amorphous SiO$_{2}$ with a surface OH density of 4.1 nm⁻², band of the C-C stretch of CH3 bonded to C (the lower in wavenumber of 2 such; 2 modes per cell) at the reacting site after the step O-H* + SiMe3(NEt2) → O-SiMe2(NEt2)* + CH4, A$_{cell}$ = 1.5 nm² by rev-vdW-DF2 (remark: not checked against measurements; one small patch, and a learned potential made the glass; the product may have lower forms) -> infrared intensity per cell for polarization perpendicular to the surface 1.5 km/mol
Hf_Ga defect near the interface between amorphous HfO$_{2}$ and the amorphous InGaZnO$_{4}$ beneath it, d = 3.3 Å from interface 1 into a-InGaZnO$_{4}$, local coordination 4 × O by HISS (remark: one site in one model; shallow levels aren't counted) -> stable charge state across the a-InGaZnO$_{4}$ band gap 1 e